Computed values

the reaction RhO(MeCp)* → Rh(MeCp)* + O* on Rh(100) by harmonic transition-state theory on r²SCAN+rVV10//rev-vdW-DF2 (remark: the same calculation in rev-vdW-DF2 missed its lab check on barriers; a bond is so stretched that an adsorbate may be little more than its pieces) → log10 k_fwd (s⁻¹) at 200 °C 9.2, log10 k_fwd (s⁻¹) at 300 °C 9.8, log10 k_fwd (s⁻¹) at 400 °C 10.2
hydroxylated monoclinic HfO2(-111), with 2.3 terminal OH and 2.3 bridging OH per nm², reaction O-Zr(NMe2)3* + H2O → O-Zr(NMe2)2(OH)* + HNMe2 (co-reactant's ligand exchange; following O-H* + Zr(NMe2)4 → O-Zr(NMe2)3* + HNMe2; the grafted Zr is bonded to two O of the surface), 1.31 nm² cell by r²SCAN+rVV10 → new Zr-O bond length in the product 1.96 Å
TiN (space group Fm-3m), ordered alloy with Cr substituting for 1 of 8 Ti atoms, neutral Ti7CrN8 cell of symmetry Fm-3m by DFT-r2SCAN → average lattice constant a (per host unit cell) 4.221 Å, μ(Cr) 2.18 μB
product complex of the gas-phase ligand exchange NiH(tmeda)Cl + AlH3 → NiH2(tmeda) + AlH2Cl, triplet; tmeda: tetramethylethylenediamine by PBE0-D3(BJ)//ωB97X-D3(BJ) (ωB97X-V for some structures) (remark: not checked against measurements; a ground state's spin is unsure) → enthalpy at 298 K with respect to the infinitely separated reactants -163.3 kJ mol⁻¹
Si dangling bond back-bonded to two Si and one O near the HfO2/Si(001) interface, 0.6 Å into the Si from interface 2, the lower (001) face of Si against HfO2, total charge 0, reaction: Si• + H2O → Si-OH + H by HISS (remark: one path at one site in one model; the released atom ends up bonded, not free; an end point may not be fully relaxed; the path dips below its start; not checked against measurements) → reaction energy -0.40 eV
Ga2O3 in the amorphous state, Ga atom (bonded to 3 O; to 4 O without the defect; 2.56 Å from the defect) at an O vacancy (charge +2; the missing O was bonded to 3 Ga; nearest metals Ga at 2.4 Å, Ga at 2.5 Å, Ga at 2.7 Å, Ga at 3.1 Å and Ga at 3.7 Å) by DFT-r2SCAN (remark: such values missed their lab check; a learned potential made the glass; includes a lasting rearrangement of the glass) → C_Q (e²qQ/h) of ⁷¹Ga 58.5 MHz, quadrupolar asymmetry 0.21
amorphous In-Ga oxide (In:Ga = 1:5), O atom (bonded to 1 In and 2 Ga at 1.81 to 2.14 Å), defect-free, quenched sample 3 by r²SCAN with semicore states (remark: such values missed their lab check; a learned potential made the glass) → electric quadrupole coupling constant C_Q of the O-17 nucleus 4.87 MHz
CdSe (space group P63mc), Br on Se's site at the I2 stacking fault on (0001), charge +1 by r²SCAN (VASP) (remark: not checked against measurements; uncertain by about 0.01 eV from the potential step across the fault) → dopant segregation energy at the site closest to the fault plane, taken from the side of the polar fault with the lower dopant energy, negative values meaning segregation is favored 0.025 eV, dopant segregation energy at the most favorable site near the fault, taken from the side of the polar fault with the lower dopant energy, negative values meaning segregation is favored 0.003 eV